First-principles data

Calculations on a gain peak (mostly the Si-H stretch of SiH bonded to three Si) in the infrared difference spectrum (after less before, reacting groups only, field normal to the surface, 20 cm-1 line width) of the step GeH4(g) → GeH3* + H* (at two neighbouring top atoms (bare Si and bare Si)) on otherwise H-terminated Si(111) (1.2 nm² cell) with r2SCAN+rVV10 (remark: not checked against measurements; this method's intensities are noisy on Si and Ge, and weak ones by twofold or more; the product may have lower forms) yield an infrared intensity gained (per cell, as that of one line of the same height) of 15 km/mol.
With r2SCAN+rVV10, we obtain for a gain peak (mostly the O-H stretch of OH bonded to Si; the lower in wavenumber of 2 such) in the infrared difference spectrum (after less before, reacting groups only, field normal to the surface, 20 cm-1 line width) of the step O-H* + SiH2I2 → O-SiH2I* + HI on α-cristobalite SiO2(101) with 4.9 single silanols per nm² (1.6 nm² cell) (remark: not checked against measurements; the product may have lower forms) an infrared intensity gained (per cell, as that of one line of the same height) of 110 km/mol.